Simulation summary

PET-MAD-S 1.6 (machine-learned potential) predicts that tin disulfide in Pbca has a volume of 21.9 Å³/atom.